Simulation summary

Formula & System & Method & Remark & Length of the breaking Mo-I bond in the transition state [Å] & Imaginary frequency of the transition state (magnitude, rigid slab) [cm-1] & net adsorbate charge at the transition state from Bader analysis [e] & E$_{ZPE}$(TS) − E$_{ZPE}$(IS) [eV] \\
\hline
the reaction MoI4* → MoI3* + I* on Mo(110) precovered with 23.2 B per nm² & 1.12 nm² cell & rev-vdW-DF2 & the saddle is mainly another motion than the bond's breaking & 2.91 & 18 & 0.37 & 0.00 \\